Simulation summary

Boltzmann equation in r2SCAN+U gives NiZnO2 [P4/mmm, No. 123] (temperature: 300, grain: 20) (remark: without scattering by spins) an average lattice thermal conductivity at 300 K from the Boltzmann transport equation with r2SCAN+U of 19.80 W/(m·K), a r2SCAN+U BTE phonon thermal conductivity κph in the direction of poorest heat conduction at 300 K of 18.64 W/(m·K), a ratio of maximum to minimum directional lattice thermal conductivity at 300 K from the Boltzmann transport equation with r2SCAN+U of 1.09 and a mean phonon thermal conductivity κph at 300 K and 20 nm grain size calculated using r2SCAN with a Hubbard U correction of 5.9 W/(m·K). strained cells' stresses (r2SCAN+rVV10) gives PbGe2Te3 [P3m1, No. 156] (temperature: 900, bands: hse06, carriers: electrons, doping: 19) a longitudinal (P-wave) modulus fed into AMSET of 66 GPa. r²SCAN gives the (121) surface of RhPtNaO4 [Imma, No. 74] (remark: may be polar) a surface energy γ of 1.46 J m-2. r²SCAN gives the (100) surface of AgZn3 [Pmm2] a surface energy γ of 0.93 J m-2. r2SCAN+U predicts that NiPbNa2O4 [I212121, No. 24] (temperature: 300) has a four-phonon scattering fraction for heat-carrying modes at 300 K from the Boltzmann transport equation with r2SCAN+U of 3.0 % and a thermal-conductivity-weighted median phonon mean free path Λ50 at 300 K (Boltzmann transport, r2SCAN with Hubbard U) of 55.2 nm. r2SCANh gives HgCaSrGe [P4/nmm, No. 129] a computed minimum vertical gap between the valence and conduction bands of 0.55 eV, a ρ_calc of 6.08 g cm⁻³ and an E_hull (compound itself excluded from the hull) of 17 meV per atom. r2SCAN with the gap of HSE06, with independent particles predicts that SnSc2Te3Se [R3m, No. 160] has a k (film, λ = 365 nm) of 2.71 and a film RI at 365 nm of 3.40. r²SCAN gives AuHo [Cmcm, No. 63] a ρ_calc of 12.99 g cm⁻³, an E_hull (compound itself excluded from the hull) of -95 meV per atom and an electronic density of states at the Fermi level N(EF) of 0.65 per eV per atom. r2SCAN+rVV10 gives Y2Be2(BO3)3(OH)·H2O [P1, No. 1] a ΔEf of -2.72 eV per atom. r²SCAN gives Mg3Ta3W2Au4 [P4/mmm] a shear modulus of elasticity of 51 GPa and a modulus of elasticity of 136 GPa. linear response in r2SCAN predicts that RuB [P-6m2] (spin-orbit: if heavy) has a dimensionless e-ph coupling constant of 0.24. r²SCAN predicts that Al5Mg6CsTe14 [P1, No. 1] has a ΔEf of -0.87 eV per atom.